Computed values

crystal & case & functional & remark & energy relative to the wurtzite phase [meV per formula unit] \\
\hline
layered hexagonal phase of GaN containing magnesium at 25% and tantalum at 12.5% of the cation sites, constrained to stay flat & stress-free, one quasi-random Ga30Mg12Ta6N48 cell & DFT (LDA) & not checked against measurements & 195.3 \\
layered hexagonal phase of GaN containing calcium at 12.5% and silicon at 12.5% of the cation sites, constrained to stay flat & stress-free, one quasi-random Ga36Ca6Si6N48 cell & DFT (LDA) & not checked against measurements & 389.8 \\
zinc blende AlN doped with 16.7% Er on the cation sites & stress-free, one quasi-random Al40Er8N48 cell & DFT (LDA) & not checked against measurements & 74.5 \\
zinc blende AlN co-doped with 16.7% Zn and 16.7% Si on the cation sites & stress-free, one quasi-random Al32Zn8Si8N48 cell & DFT-PBEsol & not checked against measurements & -3.0 \\